## NbCs$_{2}$F$_{6}$ in P$\bar{3}$m1
DFT-r2SCAN results
√⟨u²⟩ per Cartesian component for Cs at 0 K: 0.048 Å
√⟨u²⟩ per Cartesian component for Nb at 0 K: 0.042 Å
√⟨u²⟩ per Cartesian component for F at 0 K: 0.077 Å

## BeCN$_{2}$ in I$\bar{4}$m2
DFT-r2SCAN results
mean phonon frequency ⟨ω⟩ for Be atoms: 593 1/cm
mean phonon frequency ⟨ω⟩ for C atoms: 904 1/cm
mean phonon frequency ⟨ω⟩ for N atoms: 659 1/cm

## AlInO$_{2}$ in R$\bar{3}$m, free holes
r2SCAN + SOC results
remark: The undoped crystal's own electrons and holes change the coefficient by 10 μV/K or more up to 10¹⁸ per cm³ at 300 K, up to 10¹⁹ at 600 K and up to 10¹⁹ at 900 K, and the second set's often at heavier doping and lower temperature too. Those values hang on the gap, and on giving electrons and holes the same relaxation time. r2SCAN usually makes a gap too narrow. HSE06 gives these bands a gap of 0.38 eV
thermopower at 900 K for a doping level of 1e+18 cm⁻³: 96 μV/K
thermopower at 900 K for a doping level of 1e+19 cm⁻³: 124 μV/K
thermopower at 900 K for a doping level of 1e+20 cm⁻³: 95 μV/K

## As$_{2}$Se$_{5}$ (arsenic pentaselenide) in Fdd2
DFT-r2SCAN results
remark: signs depend on the cell's orientation
second-order non-linear optical coefficient d32: 29.8 pm/V
second-order non-linear optical coefficient d31: -26.3 pm/V
second-order non-linear optical coefficient d33: -13.1 pm/V

## La$_{2}$OSeF$_{2}$ in P6$_{3}$/m, at 600 K
DFT-r2SCAN results
median mean free path of heat-carrying phonons: 12 nm
median group velocity of heat-carrying phonons: 2.1 km/s
κ-weighted median phonon relaxation time: 5.2 ps

## MoSeS in P-3m1
r2SCAN + SOC results
remark: The undoped crystal's own electrons and holes change the coefficient by 10 μV/K or more up to 10¹⁹ per cm³ at 900 K, and the second set's often at heavier doping and lower temperature too. Those values hang on the gap, and on giving electrons and holes the same relaxation time. r2SCAN usually makes a gap too narrow. HSE06 gives these bands a gap of 1.26 eV
electrical conductivity per relaxation time σ/τ of the undoped material at 600 K: 0.0026 ×10¹⁸ per Ω m s
electrical conductivity per relaxation time σ/τ of the undoped material at 900 K: 0.068 ×10¹⁸ per Ω m s

## Cr$_{2}$Ba$_{2}$CsF$_{11}$ in I4/mmm
r2SCAN+U results
c$_{v}$ at 298 K: 0.474 J/g·K

## Bi$_{2}$Sr$_{2}$Ba in P$\bar{3}$m1
HSE06 + SOC results
electrical conductivity per relaxation time σ/τ of the undoped material at 600 K: 0.00018 ×10¹⁸ per Ω m s
electrical conductivity per relaxation time σ/τ of the undoped material at 900 K: 0.010 ×10¹⁸ per Ω m s

## Sr$_{5}$Te$_{4}$Se in I4/mmm
r2SCAN + SOC results
intrinsic carrier concentration at 900 K: 5.5e+14 cm^-3

## CoBa$_{3}$Sb$_{2}$O$_{9}$ in P$\bar{3}$m1
r2SCAN+U results
remark: may be too low, without LO-TO splitting
phonon cutoff frequency: 734 1/cm

## AlInAg$_{2}$Te$_{4}$ in I$\bar{4}$, at 300 K
r2SCAN+rVV10 results
percentage ratio of third-order to harmonic forces under classical thermal sampling: 22
percentage share of four-phonon interactions in the scattering of heat-conducting phonons: 28
coherence contribution to lattice thermal conductivity in percent: 5

## TiGa$_{4}$O$_{8}$ in C2/m, at 600 K
DFT-r2SCAN results
frequency ω at which the normalized cumulative κ$_{L}$ reaches 50%: 94 1/cm
frequency ω at which the normalized cumulative κ$_{L}$ reaches 90%: 252 1/cm

## Cs$_{2}$B$_{6}$H$_{6}$ in Fm$\bar{3}$m
DFT-r2SCAN results
remark: without LO-TO splitting
highest optical phonon frequency at Γ: 2549 1/cm

## CuAg$_{2}$F$_{6}$ in P2$_{1}$/c, at 300 K
DFT-r2SCAN results
κ$_{lat}$: 1.6 W m-1 K-1
isotopically pure κ$_{ph}$: 1.6 W m-1 K-1
lattice thermal conductivity at a grain size of 100 nm: 1.5 W m-1 K-1
lattice thermal diffusivity: 0.59 mm²/s
constant-volume heat capacity: 2.71 MJ/(m³ K)
mode-heat-capacity-weighted average anharmonic linewidth as a percentage of frequency: 6.2

## GaSr$_{6}$N$_{5}$ in P6$_{3}$/mcm
DFT-r2SCAN results
VBM shift per unit temperature at 300 K excluding lattice expansion: 0.24 meV/K
ZPR_v at fixed lattice constants: 127 meV
VBM renormalization at 300 K without thermal expansion: 168 meV

## InBr$_{3}$ (indium(III) bromide) in C2/m, at 300 K
r2SCAN+rVV10 results
lattice thermal conductivity κ$_{L}$ of an individual 100 nm crystallite along the a axis: 1.6 W m-1 K-1
κ$_{L}$ along b in a single 100 nm grain: 1.5 W m-1 K-1
c-axis κ$_{ph}$ within one 100 nm crystallite: 0.58 W m-1 K-1